DFT results

Calculations on a surface Mo atom (bonded to O and 10 Mo, and to 2 O of the adsorbate; 1.1 Å below the adsorbate-free surface's top heavy atom; one of 3 alike) beside intact adsorbed RuO4 on Mo(110) with half a monolayer of O adsorbed at three-fold hollows in a (2×1) pattern (adsorbate coverage of 0.89 per nm²) with r2SCAN ΔSCF on r2SCAN+rVV10 geometries (remark: its lab check passed, but had no case like this; partly dissociated, with a bond stretched by over 18%; at best metastable, as a reacted form is lower; a bond of the surface opens) yield a Mo 3d5/2 core-level binding energy relative to EF (calibrated against one experimental peak) of 228.43 eV, an EB(Mo 3d5/2) − EB(substrate Mo 3d5/2) of 0.54 eV, an initial-state term of ΔEB(Mo 3d5/2) relative to the substrate line of 0.69 eV and a Mo 3d5/2 core-level shift from the substrate line (final-state part only) of -0.15 eV.